compound	system	theory	remark	dTS(H–O) of the bond formed in the reaction [Å]	dTS(O–Hf) of the bond formed in the reaction [Å]	O–H separation at the saddle point for the bond that breaks [Å]	shorter of the two scissile oxygen–hafnium bond distances at the transition state [Å]	oxygen–hafnium distance in the transition state for the longer of the two such bonds broken in the reaction [Å]	minimum possible magnitude of the transition state's imaginary frequency [cm-1]
amorphous HfO2 surface bearing 6.7 OH groups per nm²	reaction C11H19O2* + H2O → Hthd + OH* at a full inhibitor layer of 2,2,6,6-tetramethyl-3,5-heptanedione (enol) (bound by Hthd + OH* → C11H19O2* + H2O; 1.7 per nm²), 1.19 nm² cell	r2SCAN+rVV10	crowded by its periodic images; one patch of a glass that a learned potential made	0.98	2.26	2.19	2.32	2.49	199